C_O near the a-Al2O3/a-InGa3Zn2O8 interface, 1.8 Å deep in a-InGa3Zn2O8, measured from interface 1 / TASK (remark: one site in one model; the glass itself may hold the carrier; includes a wider rearrangement of the stack; an unsure charge correction; its depth differs with its charge; the same calculation in HSE06 missed its lab check) / (+6/+2) charge transition level above the a-InGa3Zn2O8 VBM 2.54 eV
N_O near the a-HfO2/a-InGa3Zn2O8 interface, 1.5 Å deep in the a-InGa3Zn2O8 layer measured from interface 1, bonded to 2 Ga and 1 Hf / DFT (r2SCAN) (remark: one site in one model; a metastable level in HSE06; the glass itself may hold the carrier; includes a wider rearrangement of the stack; not converged with the cell's size; an unsure charge correction; the same calculation in HSE06 missed its lab check) / (+2/+1) charge transition level above the a-InGa3Zn2O8 VBM 1.35 eV